(11-20)-oriented Hf1 O6 Sr4 surface (#167), outermost layer 2 Sr, subsurface 2 O, from the bulk band edges
functional: HSE
ionization potential: 4.80 eV

C1 N4 Si2 (#41), Ti incorporated on the C sublattice (Ti(C)), in equilibrium with the phases into which the crystal would decompose
functional: r2SCAN with HSE06 band edges
formation energy in the -4 charge state with the Fermi level at the valence band maximum: 23.23 eV